Simulation summary

Pb5Sn2Se7 (Immm, #71), Immm order with 48% unlike pairs / GFN1-xTB (tight binding) / energy per atom referenced to the Immm-ordered phase with 43% unlike pairs: -1.918 meV atom⁻¹